First-principles data

| crystal | symmetry | functional | result |
|---|---|---|---|
| Sn2SiF8 | C2 | r2SCAN+rVV10 | enthalpy of formation -2.9 eV atom⁻¹ |
| NaK₂BP₂ | Immm | a fit to the RPA's screening (on r2SCAN's bands) | range-separation parameter of the model dielectric function 1.10 Å⁻¹ |